Calculated properties

| Crystal | Case | Method | Remark | Result |
|---|---|---|---|---|
| elementary step CH3CHCHC(CH3)O* → CH3CCHC(CH3)O* + H* at the Al/Rh-terminated (110) surface of RhAl | - | rev-vdW-DF2 | not checked against measurements | reaction energy with each species adsorbed separately 0.30 eV |
| reaction Ru(tmm)* + O* → Ru(CH2C(CH)CH2)* + OH* on Ru(10-15) | tmm: trimethylenemethane | RPBE//rev-vdW-DF2 | this method puts whole depositions too far uphill | reaction energy with each species adsorbed separately 0.43 eV |
| pristine TiN(100) | reaction [C4H9S]* + MoF6 → F* + [C4H9S]MoF5 at a full inhibitor layer of butanethiol (bound by BuSH → C4H9S* + ½ H2; 5.6 per nm²), less one molecule per cell,, 1.78 nm² periodic slab model | optB88-vdW//r²SCAN+rVV10 | not checked against measurements; the reference layer relaxed to a lower form | reaction energy from the separated reactants to the separated products 0.37 eV |
| reaction NbI5* + H* → NbI4* + HI* on Si-terminated NbSi2(10-12) | - | RPBE//rev-vdW-DF2 | this method puts whole depositions too far uphill; the surface itself rearranges | reaction energy with each species adsorbed separately 0.38 eV |
| amorphous Al2O3 surface bearing 7.2 OH groups per nm² | reaction O-H* + RuCpEt(CO)2 → O-Ru(C5H5)(CO)2* + C2H6 (RuCpEt(CO)2 = dicarbonyl(cyclopentadienyl)(ethyl)ruthenium), 1.11 nm² periodic slab model | r²SCAN+rVV10 | not checked against measurements; one patch of a glass that a learned potential made; the slab has a lower form | reaction energy from the separated reactants to the adsorbed products -1.00 eV; reaction energy from the separated reactants to the separated products -0.82 eV; by-product desorption energy 0.18 eV |
| amorphous SiO2 surface bearing 4.1 OH groups per nm² | reaction Ru(chd)(CO)3 → Ru(chd)(CO)2* + CO (Ru(chd)(CO)3 = tricarbonyl(1,3-cyclohexadiene)ruthenium) at a full inhibitor layer of trimethoxy(propyl)silane (bound by Si(nPr)(OMe)3 + H* → SiC5H13O2* + CH4O; 2.8 per nm²), less one molecule per cell,, 1.45 nm² periodic slab model | r²SCAN+rVV10 | not checked against measurements; one patch of a glass that a learned potential made; the separated products may be too high; the slab has a lower form | reaction energy from the separated reactants to the separated products 0.85 eV |
| SiH2F* dissociation to SiHF* + H* at the (211) surface of rhodium | - | optB88-vdW//rev-vdW-DF2 | not checked against measurements; a bond is so stretched that an adsorbate may be little more than its pieces | reaction energy with each species adsorbed separately -0.60 eV |
| cleavage of adsorbed Si2H6 into adsorbed SiH3SiH2 and one H adatom on the Si-terminated (021) face of TiSi2 in the C49 structure (lattice constants ordered a < c < b) | - | rev-vdW-DF2 | not checked against measurements | reaction energy with each species adsorbed separately -1.21 eV |
| decomposition of surface-bound BH2OC(CH3)(CHC(CH3)(O)) to adsorbed acetylacetonate and adsorbed BH2 on molybdenum (110) | acac: acetylacetonate | RPBE//rev-vdW-DF2 | not checked against measurements | reaction energy with each species adsorbed separately -0.53 eV |
| reaction Zr(MeCp)* → Zr(cyclo[C(CH2)CHCHCHCH])* + H* on Si-terminated ZrSi2(021) (axes c < a < b) | - | r²SCAN+rVV10//rev-vdW-DF2 | this method puts whole depositions too far uphill | reaction energy with each species adsorbed separately -0.20 eV |
| Si(100)-(2×1), with one H on each dimer atom | reaction Si-H* + BuPO3H2 → Si-O2P(OH)Bu* + H2 (BuPO3H2 = butylphosphonic acid), 1.18 nm² cell | HSE06-D3(BJ)//r²SCAN+rVV10 | not checked against measurements | reaction energy from the separated reactants to the adsorbed products -1.08 eV; reaction energy from the separated reactants to the separated products -1.00 eV; by-product desorption energy 0.08 eV |
| non-crystalline Si2N2O | reaction Si-N + H2 → Si-H + H-N of one molecule with one Si-N bond, N bound to 3 Si is displaced from Si with 1 O and 3 N ligands, at a single representative 1.69 Å bond forming Si–N–Si angles of 90° and 156° | rev-vdW-DF2 on r²SCAN+rVV10 geometries | the same calculation in r2SCAN+rVV10 missed its lab check on reaction energies; a learned potential made the glass; the attacked bond doesn't fully break | energy of reaction from the separated gas molecule and glass, negative when energetically favored 2.02 eV |
| amorphous organosilica (SiCOH) with a quarter of its siloxane linkages replaced by Si-CH2-Si (represented by Si32C16O48H32) | reaction Si-O + HCl → Si-Cl + H-O of one molecule with one Si-O bond, mean value for 3 representative bonds | PBE0-D3(BJ) on r²SCAN+rVV10 geometries | the same calculation in r2SCAN+rVV10 missed its lab check on reaction energies; the glass is a bond-switching model; at some sites the attacked bond doesn't fully break | energy of reaction from the separated gas molecule and glass, negative when energetically favored 1.09 eV |
| CCO* dissociation to C2* + O* at the (110) surface of tungsten | - | rev-vdW-DF2 | not checked against measurements | reaction energy with each species adsorbed separately -2.29 eV |
| the reaction Ta(NH3)Cl5* → Ta(NH2)Cl5* + H* on N-terminated ε-TaN(10-11) | - | r²SCAN+rVV10//rev-vdW-DF2 | this method puts whole depositions too far uphill | reaction energy with each species adsorbed separately 0.38 eV |
| elementary step CH2C(N)NH* → CH2C(N)N* + H* at the Ni/Si-terminated (111) surface of NiSi | - | r²SCAN+rVV10//rev-vdW-DF2 | not checked against measurements | reaction energy with each species adsorbed separately -0.05 eV |